{"formula": "Mo0.5W0.5Se2/GeBi2Te4 bilayer", "xc": "r²SCAN+rVV10", "binding energy [meV/Å²]": 15.6, "spacing [Å]": 3.60, "interface dipole [eV]": 0.000161}